DFT results

fcc Rh(100) grown on rocksaline MgMoN2(10-12) | r2SCAN+rVV10 | shortest interfacial contact distance 1.97 Å | interface dipole 0.69 eV